DFT results

ZrTaSi (P4/nmm)
functional: hybrid DFT (HSE06)
remark: doubtful: it includes the strain energy of another functional's geometry
heat of formation: -0.8 eV/atom

Ba2ZnAl7 (P-4m2)
functional: SevenNet-0 (machine-learned potential)
heat of formation: -0.3 eV/atom

ZnH2CdO2Cl2 (P3m1)
functional: DFT (LDA)
remark: doubtful: it includes the strain energy of another functional's geometry
heat of formation: -1.3 eV/atom

ReNi$_5$ (P$\bar{6}$2m)
functional: hybrid DFT (HSE06)
heat of formation: 0.2 eV/atom